| Compound | Space group | Case | Functional | Remark | Result | experimental value |
|---|---|---|---|---|---|---|
| Sr3Ir2O8 | P-62c | - | DFT-r2SCAN | - | E_form -2.0 eV atom⁻¹ | - |
| Ba3V2S8 | I-43d | temperature: 300, mass of: S, mass: 79.0 | Boltzmann equation in r2SCAN, with S's mass set to 79 | - | coherence fraction κC/(κP + κC) at room temperature from r2SCAN BTE calculations with one element's mass modified 59.06 %; Γ_4ph/Γ_total of heat-carrying phonons at room temperature (r2SCAN, BTE, mass of one element changed) 14.2 %; phonon mean free path at 50% cumulative lattice thermal conductivity at room temperature (BTE, r2SCAN, one element's mass changed) 5.8 nm; BTE-calculated LTC along the a axis at room temperature using r2SCAN with one element assigned a different mass 0.35 W/m-K; phonon thermal conductivity along the b axis at room temperature from r²SCAN Boltzmann transport calculations with the mass of one atomic species modified 0.35 W/m-K; c-axis lattice thermal conductivity at room temperature from the Boltzmann transport equation in r2SCAN with the atomic mass of one element altered 0.35 W/m-K | - |
| CaTiVCo2Sb3 | P3m1 | - | DFT-r2SCAN | - | G-modulus 54 GPa; modulus of elasticity in tension 136 GPa | - |
| CoSbS | Pca21 | - | DFT-r2SCAN | - | volumetric mass density 7.09 g/cm³; atomisation energy per atom 3.75 eV atom⁻¹ | density 7.02 g/cm³ (willyamite) |
| CoTi2NbS6 | R-3 | - | DFT-r2SCAN | - | spectral bandwidth of optical hyperbolicity 0.00 eV; CIE 1976 a,b chroma 6; color coordinate L* 65; color coordinate a* 5; CIELAB yellow-blue coordinate b* 3; lowest of the three principal plasma energies 1.56 eV | - |
| Mn3NbO8 | C2/m | - | DFT-HSE06 | - | average volume per atom 10 Å³/atom | - |
| TlBF4 | Pnma | - | the Bethe-Salpeter equation (on r2SCAN's bands) | - | S1 exciton binding energy (BSE) 1.357 eV; E(first bright exciton) − E(S1) 72 meV; splitting between the lowest singlet and the first non-dark singlet 72 meV; total oscillator strength of the lowest bright exciton 5.94 per nm³; polarization-maximized oscillator strength of the lowest bright excitonic transition 17.8 per nm³; singlet–triplet energy gap ΔEST 1563.0 meV | - |
| Ti2Ni2Sn | P42/mnm | (101) surface, another cut, no spin | DFT-r2SCAN | - | work function φ 4.2 eV | - |
| CmVO4 | I41/a | - | r2SCAN+U | without scattering by spins | r2SCAN+U phonon thermal conductivity in the a direction at room temperature from Boltzmann transport theory 6.32 W/m-K; b-axis κL at room temperature from the phonon BTE with r2SCAN+U 6.32 W/m-K; c-axis lattice thermal conductivity at room temperature from the Boltzmann transport equation with r2SCAN+U 5.04 W/m-K; largest principal value of the r2SCAN+U BTE lattice thermal conductivity tensor at room temperature 6.32 W/m-K; orientation-averaged κph at room temperature with all elements monoisotopic (Boltzmann transport, r2SCAN with a Hubbard U correction) 5.90 W/m-K | - |
| MgIr2O4 | Fd-3m | (311) surface | DFT-r2SCAN | - | surface energy σ 1.5 J m⁻² | - |
| β-MnO2 | - | - | DFT-r2SCAN | - | volumetric mass density 5.25 g/cm³; E_compound − E_competing phases -98 meV per atom; atomisation energy per atom 4.98 eV atom⁻¹ | density 5 g/cm³ (pyrolusite (beta, rutile type), approximate value), cohesive energy 4.4716 eV per atom (tetragonal, 0 K) |
| Zr3Co3CuSnBi2 | Imm2 | (101) face, NSP calculation | r2SCAN+rVV10 | may be polar | surface energy σ 1.8 J m⁻² | - |
| Ge6Sb3As | Pm | - | r2SCAN+rVV10 | - | G-modulus 23 GPa; modulus of elasticity in tension 58 GPa | - |
| Sr2Te5Br2 | Cmcm | - | DFT-r2SCAN | - | reflectivity difference ΔR between polarisations at λ = 633 nm 77 points | - |
| In2Sb4Te | R-3m | - | DFT-r2SCAN | - | spectral bandwidth of optical hyperbolicity 0.00 eV; CIE 1976 a,b chroma 5; color coordinate L* 87; color coordinate a* 4; CIELAB yellow-blue coordinate b* -3; lowest of the three principal plasma energies 2.66 eV | - |
| MgTe2 | Pbca | temperature: 600, bands: hse06, carriers: holes, doping: 19 | strained cells' stresses (r2SCAN+rVV10) | - | longitudinal (P-wave) modulus fed into AMSET 73 GPa | - |
| Ti(SeO3)2 | Pa-3 | - | r2SCAN+rVV10 | - | E_form -1.7 eV atom⁻¹ | - |
| NaCa3Nb4O12 | Pmmn | - | DFT-r2SCAN | - | volumetric mass density 4.80 g/cm³; atomisation energy per atom 6.36 eV atom⁻¹; density of states at the Fermi level 0.242 per eV per atom | - |
| Cu4Si | I4/m | - | DFT-r2SCAN | - | volumetric mass density 8.13 g/cm³; E_compound − E_competing phases 32 meV per atom; atomisation energy per atom 4.10 eV atom⁻¹; density of states at the Fermi level 0.24 per eV per atom | Cu4Si (phase not stated): density 7.53 g/cm³ |
| Ti2MoC2N | P63/mmc | - | PBEsol with the coupling to phonons | - | Sommerfeld constant γ 12.78 mJ/(mol K²) | - |
| ordered Mg0.125Zn0.875O | Cm | - | DFT-r2SCAN | - | E_form -1.8 eV atom⁻¹ | - |
| KLiBa2Ag2Po2Te4 | Pmmn | - | r2SCAN+rVV10 | - | width of the transparency window above the lowest plasmon 0.00 eV; spectral bandwidth of optical hyperbolicity 1.43 eV; CIE 1976 a,b chroma 30; color coordinate L* 52; color coordinate a* 30; CIELAB yellow-blue coordinate b* 0.0 | - |
| Ti5C4H | P3m1 | - | DFT-r2SCAN | - | K0 217 GPa | - |
| CuV2S4 | F-43m | - | DFT-r2SCAN | - | E_form -1.0 eV atom⁻¹ | - |